{"compound": "Al7BN8", "space_group": "Cm", "system": "Mo interstitial (Mo_i), alloy with an ordered atomic arrangement", "method": "DFT-r2SCAN", "minimum Mo–B interatomic distance in charge state -2 [angstrom]": 1.84, "minimum Mo–B interatomic distance in charge state -3 [angstrom]": 1.88}